Within harmonic transition-state theory on optB88-vdW//rev-vdW-DF2, the reaction Hf(NH2)Cp2* → Hf(NH2)(Cp)* + (Cp)* on Hf/N-terminated HfN(100) (remark: the same calculation in rev-vdW-DF2 missed its lab check on barriers) is found to have a log10(k1/s⁻¹), forward step, T = 200 °C of 11.9, a log10(k1/s⁻¹), forward step, T = 300 °C of 12.1, a log10(k1/s⁻¹), forward step, T = 400 °C of 12.2 and a base-10 logarithm of the per-site reverse rate constant in s⁻¹ at 300 °C and unit coverages of 7.3.
Within harmonic transition-state theory on RPBE//rev-vdW-DF2, the reaction MoH2Cp2* + H* → MoHCp2* + H2* on Mo(110) (remark: an adsorbate's ring lies on the surface, and has nearly left its metal; the barrier may be far too high, as the path may not begin at the reactant's lowest pose; probably too high; only an estimate, as no saddle converged) is found to have a common logarithm of the rate constant of the forward reaction in s⁻¹ per site, at 200 °C and unit coverages of -13.8, a common logarithm of the rate constant of the forward reaction in s⁻¹ per site, at 300 °C and unit coverages of -8.5, a common logarithm of the rate constant of the forward reaction in s⁻¹ per site, at 400 °C and unit coverages of -4.8 and a base-10 logarithm of the per-site reverse rate constant in s⁻¹ at 300 °C and unit coverages of -2.9.
Within harmonic transition-state theory on RPBE//rev-vdW-DF2, the decomposition of surface-bound COH to surface-bound CO and hydrogen adatom on Pt(111) is found to have a log10(k1/s⁻¹), forward step, T = 200 °C of 3.6, a log10(k1/s⁻¹), forward step, T = 300 °C of 5.2, a log10(k1/s⁻¹), forward step, T = 400 °C of 6.4 and a base-10 logarithm of the per-site reverse rate constant in s⁻¹ at 300 °C and unit coverages of -0.4.
the surface reaction Al(CH3)ClF_ads → AlClF_ads + CH3_ads at the Al/Ru-terminated (110) surface of RuAl was studied in harmonic transition-state theory on optB88-vdW//rev-vdW-DF2 (remark: the same calculation in rev-vdW-DF2 missed its lab check on barriers), where its log10(k1/s⁻¹), forward step, T = 200 °C equals 9.7, its log10(k1/s⁻¹), forward step, T = 300 °C equals 10.2, its log10(k1/s⁻¹), forward step, T = 400 °C equals 10.5, its base-10 logarithm of the per-site reverse rate constant in s⁻¹ at 300 °C and unit coverages equals 10.6 and its log10 of the reactive sticking probability at 300 °C equals 0.0.
CF dissociation (CF* → C* + F*) on Ru(0001) with atomic nitrogen preadsorbed at 5.9 nm⁻² (periodic surface cell of 1.02 square nanometres) was studied in harmonic transition-state theory on RPBE//rev-vdW-DF2, where its log10(k1/s⁻¹), forward step, T = 200 °C equals -4.9, its log10(k1/s⁻¹), forward step, T = 300 °C equals -1.8, its log10(k1/s⁻¹), forward step, T = 400 °C equals 0.4 and its base-10 logarithm of the per-site reverse rate constant in s⁻¹ at 300 °C and unit coverages equals 3.0.
the reaction Ni(NO)* → Ni* + NO* on Ni/Si-terminated NiSi(010) (axes b < a < c) was studied in harmonic transition-state theory on r2SCAN+rVV10//rev-vdW-DF2 (remark: the same calculation in rev-vdW-DF2 missed its lab check on barriers), where its log10(k1/s⁻¹), forward step, T = 200 °C equals 6.7, its log10(k1/s⁻¹), forward step, T = 300 °C equals 7.8, its log10(k1/s⁻¹), forward step, T = 400 °C equals 8.6 and its base-10 logarithm of the per-site reverse rate constant in s⁻¹ at 300 °C and unit coverages equals 3.2.
Within harmonic transition-state theory on r2SCAN+rVV10//rev-vdW-DF2, the reaction SiI2CH3* → SiICH3* + I* on Si/Ti-terminated C54-TiSi2(131) (axes a < b < c) (remark: the same calculation in rev-vdW-DF2 missed its lab check on barriers) is found to have a log10(k1/s⁻¹), forward step, T = 200 °C of 12.3, a log10(k1/s⁻¹), forward step, T = 300 °C of 12.3, a log10(k1/s⁻¹), forward step, T = 400 °C of 12.4 and a base-10 logarithm of the per-site reverse rate constant in s⁻¹ at 300 °C and unit coverages of 9.8.
Within harmonic transition-state theory on rev-vdW-DF2, the reaction Rh(CH2CHCH2)(CO)2* → Rh(CO)2* + CH2CHCH2* on Rh(211) precovered with 1.9 CH2CHCH2 per nm² (1.07 nm² cell) (remark: this method missed its lab check on clean surfaces' barriers; the layer rearranges into a higher form than its reference, and a lower one may exist; may be too fast, as any rise to the separated fragments isn't counted) is found to have a log10(k1/s⁻¹), forward step, T = 200 °C of 12.3, a log10(k1/s⁻¹), forward step, T = 300 °C of 12.4, a log10(k1/s⁻¹), forward step, T = 400 °C of 12.5 and a log10 of the reactive sticking coefficient at 300 °C, neglecting site blocking by the layer of 0.0.
Within harmonic transition-state theory on rev-vdW-DF2, H abstraction from adsorbed AlH2(N(CH3)2), giving AlH(N(CH3)2)* + H*, on Al-terminated NiAl(100) (remark: this method missed its lab check on barriers) is found to have a log10(k1/s⁻¹), forward step, T = 200 °C of 9.6, a log10(k1/s⁻¹), forward step, T = 300 °C of 10.3, a log10(k1/s⁻¹), forward step, T = 400 °C of 10.8, a base-10 logarithm of the per-site reverse rate constant in s⁻¹ at 300 °C and unit coverages of 10.2 and a log10 of the reactive sticking probability at 300 °C of 0.0.
Within harmonic transition-state theory on RPBE//rev-vdW-DF2, the reaction SiBrCl3* → SiBrCl2* + Cl* on Si-terminated HfSi(210) (axes b < c < a) (remark: the reactant is unbound in this method, so this means little) is found to have a log10(k1/s⁻¹), forward step, T = 200 °C of 6.7, a log10(k1/s⁻¹), forward step, T = 300 °C of 7.7 and a log10(k1/s⁻¹), forward step, T = 400 °C of 8.4.
SiH2Cl2* → SiH2Cl* + Cl* on Si-terminated NbSi2(10-12) with 9.1 Cl nm⁻² preadsorbed (periodic surface cell of 1.53 square nanometres) was studied in harmonic transition-state theory on RPBE//rev-vdW-DF2 (remark: the surface itself rearranges; the layer rearranges into a lower form than its reference; an adsorbed state may be short-lived; it may split as it lands; the layer has a lower arrangement that the search missed; counts from the reactant's rearranged layer; the top may be too high, as its layer is in a higher form than the reactant's; the search may have missed a lower arrangement of the layer; may include a further rebuilding of the surface; only an estimate, as no saddle converged; the reactant is unbound in this method, so this means little), where its log10(k1/s⁻¹), forward step, T = 200 °C equals -20.6, its log10(k1/s⁻¹), forward step, T = 300 °C equals -15.2 and its log10(k1/s⁻¹), forward step, T = 400 °C equals -11.5.
the reaction Al(CH3CH(CH2)CH3)Cl2* → Al(CH3CH(CH2)CH3)Cl* + Cl* on Al/Cu-terminated η2-CuAl(001) (axes b < c < a) was studied in harmonic transition-state theory on RPBE//rev-vdW-DF2, where its log10(k1/s⁻¹), forward step, T = 200 °C equals 6.2, its log10(k1/s⁻¹), forward step, T = 300 °C equals 7.4, its log10(k1/s⁻¹), forward step, T = 400 °C equals 8.2, its base-10 logarithm of the per-site reverse rate constant in s⁻¹ at 300 °C and unit coverages equals 7.9 and its log10 of the reactive sticking probability at 300 °C equals -1.4.
Ti(CH3)Cl3(ads) → Ti(CH3)Cl2(ads) + Cl(ads) on Al-terminated Al3Ti(110), CH3CH(CH2)CH3-precovered at 3.6 nm⁻² (periodic surface cell of 1.4 square nanometres) was studied in harmonic transition-state theory on r2SCAN+rVV10//rev-vdW-DF2 (remark: the same calculation in rev-vdW-DF2 missed its lab check on clean surfaces' barriers; the barrier may be too high, as the path starts above the reactants' lowest state; DFT didn't follow the whole path; may be too fast, as any rise to the separated fragments isn't counted), where its log10(k1/s⁻¹), forward step, T = 200 °C equals 0.7, its log10(k1/s⁻¹), forward step, T = 300 °C equals 2.6, its log10(k1/s⁻¹), forward step, T = 400 °C equals 3.9 and its log10 of the reactive sticking coefficient at 300 °C, neglecting site blocking by the layer equals -9.2.
loss of the CF3C(O)CC(CF3)O ligand from adsorbed Cu(CF3C(O)CC(CF3)O), leaving Cu* and CF3C(O)CC(CF3)O* on Al/Cu-terminated θ-CuAl2(101) was studied in harmonic transition-state theory on optB88-vdW//rev-vdW-DF2 (remark: the same calculation in rev-vdW-DF2 missed its lab check on barriers; an earlier saddle may be higher), where its log10(k1/s⁻¹), forward step, T = 200 °C equals 9.2, its log10(k1/s⁻¹), forward step, T = 300 °C equals 9.8, its log10(k1/s⁻¹), forward step, T = 400 °C equals 10.2 and its base-10 logarithm of the per-site reverse rate constant in s⁻¹ at 300 °C and unit coverages equals 7.2.
Within harmonic transition-state theory on optB88-vdW//rev-vdW-DF2, the reaction TaF* → Ta* + F* on Al-terminated Al3Ta(110) precovered with 9.3 C per nm² (periodic surface cell of 1.4 square nanometres) (remark: the same calculation in rev-vdW-DF2 missed its lab check on clean surfaces' barriers; the surface itself rearranges; the layer rearranges into a lower form than its reference; an adsorbed state may be short-lived; the layer has a lower arrangement that the search missed; the barrier may be too high, as the path starts above the reactants' lowest state; the saddle has no imaginary mode on a rigid slab; counts from the reactant's rearranged layer; the top may be too high, as its layer is in a higher form than the reactant's; the search may have missed a lower arrangement of the layer; may include a further rebuilding of the surface; the barrier may be too low, as DFT didn't follow the whole path) is found to have a log10(k1/s⁻¹), forward step, T = 200 °C of -4.7, a log10(k1/s⁻¹), forward step, T = 300 °C of -1.7 and a log10(k1/s⁻¹), forward step, T = 400 °C of 0.4.
the reaction SiH3Cl* → SiH2Cl* + H* on Co/Si-terminated CoSi(100) precovered with 3.4 CH2CHCH2 per nm² (1.17 nm² cell) was studied in harmonic transition-state theory on rev-vdW-DF2 (remark: this method missed its lab check on clean surfaces' barriers; the layer rearranges into a higher form than its reference, and a lower one may exist; it may split as it lands), where its log10(k1/s⁻¹), forward step, T = 200 °C equals 11.7, its log10(k1/s⁻¹), forward step, T = 300 °C equals 11.9 and its log10(k1/s⁻¹), forward step, T = 400 °C equals 12.1.
Within harmonic transition-state theory on optB88-vdW//rev-vdW-DF2, the reaction Si3H8* → SiH3SiH2* + SiH3* on Si-terminated CoSi2(111) precovered with 6.3 CH2CHCH2 per nm² (1.12 nm² cell) (remark: the same calculation in rev-vdW-DF2 missed its lab check on clean surfaces' barriers; the surface itself rearranges; the search may have missed a lower arrangement of the layer; no saddle, and the path may rise further) is found to have a log10(k1/s⁻¹), forward step, T = 200 °C of -15.6, a log10(k1/s⁻¹), forward step, T = 300 °C of -10.3, a log10(k1/s⁻¹), forward step, T = 400 °C of -6.7 and a log10 of the reactive sticking coefficient at 300 °C, neglecting site blocking by the layer of -21.2.
Within harmonic transition-state theory on rev-vdW-DF2, the reaction SiH2I2* → SiHI2* + H* on Si-terminated MnP-type RhSi(011) (axes b < a < c) precovered with 4.4 CH2CHCH2 per nm² (periodic surface cell of 1.58 square nanometres) (remark: this method missed its lab check on clean surfaces' barriers; the barrier may be too low, as DFT didn't follow the whole path) is found to have a log10(k1/s⁻¹), forward step, T = 200 °C of 1.4, a log10(k1/s⁻¹), forward step, T = 300 °C of 3.4, a log10(k1/s⁻¹), forward step, T = 400 °C of 4.8 and a log10 of the reactive sticking coefficient at 300 °C, neglecting site blocking by the layer of -9.7.
Within harmonic transition-state theory on rev-vdW-DF2, the decomposition of surface-bound CCCHCHO to surface-bound CCCHCO and hydrogen adatom on Ir(100) (remark: this method missed its lab check on barriers) is found to have a log10(k1/s⁻¹), forward step, T = 200 °C of 8.3, a log10(k1/s⁻¹), forward step, T = 300 °C of 9.3, a log10(k1/s⁻¹), forward step, T = 400 °C of 9.9 and a base-10 logarithm of the per-site reverse rate constant in s⁻¹ at 300 °C and unit coverages of 5.2.
Within harmonic transition-state theory on RPBE//rev-vdW-DF2, the reaction Si3H8* → SiH3SiHSiH3* + H* on Si-terminated tetragonal WSi2(112) precovered with 9.6 CO per nm² (1.24 nm² cell) (remark: the surface itself rearranges; the layer rearranges into a lower form than its reference; the layer has a lower arrangement that the search missed; counts from the reactant's rearranged layer; the top may be too high, as its layer is in a higher form than the reactant's; the search may have missed a lower arrangement of the layer; may include a further rebuilding of the surface; the layer is metastable; the reactant is unbound in this method, so this means little) is found to have a log10(k1/s⁻¹), forward step, T = 200 °C of -14.2, a log10(k1/s⁻¹), forward step, T = 300 °C of -9.7 and a log10(k1/s⁻¹), forward step, T = 400 °C of -6.5.
Within harmonic transition-state theory on rev-vdW-DF2, loss of one H atom from adsorbed CH3CH2CH2CH2 to the surface, forming CH3CH2CH2CH* and H*, on Al-terminated Ni2Al3(10-11) (remark: this method missed its lab check on barriers) is found to have a log10(k1/s⁻¹), forward step, T = 200 °C of -0.5, a log10(k1/s⁻¹), forward step, T = 300 °C of 1.8, a log10(k1/s⁻¹), forward step, T = 400 °C of 3.5 and a base-10 logarithm of the per-site reverse rate constant in s⁻¹ at 300 °C and unit coverages of 0.8.
Within harmonic transition-state theory on r2SCAN+rVV10//rev-vdW-DF2, the reaction IrCl(CO)3* → IrCl(CO)2* + CO* on Si-terminated IrSi(011) (axes b < a < c) precovered with 3.8 N(CH3)2 per nm² (periodic surface cell of 1.57 square nanometres) (remark: the same calculation in rev-vdW-DF2 missed its lab check on clean surfaces' barriers; it may split as it lands; the saddle has no imaginary mode on a rigid slab; may be too fast, as any rise to the separated fragments isn't counted) is found to have a log10(k1/s⁻¹), forward step, T = 200 °C of 12.4, a log10(k1/s⁻¹), forward step, T = 300 °C of 12.3 and a log10(k1/s⁻¹), forward step, T = 400 °C of 12.3.
Within harmonic transition-state theory on rev-vdW-DF2, SiH3N(CH3)2(ads) → SiH2N(CH3)2(ads) + H(ads) on Si-terminated TaSi2(10-12), N(CH3)2-precovered at 3.9 nm⁻² (periodic surface cell of 1.53 square nanometres) (remark: this method missed its lab check on clean surfaces' barriers; an adsorbed state may be short-lived; it may split as it lands; the layer rearranges into a higher form than its reference, and a lower one may exist; no saddle, as the path falls straight to the products; may be too fast, as any rise to the separated fragments isn't counted) is found to have a log10(k1/s⁻¹), forward step, T = 200 °C of 10.7, a log10(k1/s⁻¹), forward step, T = 300 °C of 10.5 and a log10(k1/s⁻¹), forward step, T = 400 °C of 10.4.
the reaction Al(C2H5)Br* → AlBr* + C2H5* on Al-terminated D0₂₃-ZrAl3(110) was studied in harmonic transition-state theory on RPBE//rev-vdW-DF2, where its log10(k1/s⁻¹), forward step, T = 200 °C equals 7.3, its log10(k1/s⁻¹), forward step, T = 300 °C equals 8.2, its log10(k1/s⁻¹), forward step, T = 400 °C equals 8.8 and its base-10 logarithm of the per-site reverse rate constant in s⁻¹ at 300 °C and unit coverages equals 10.7.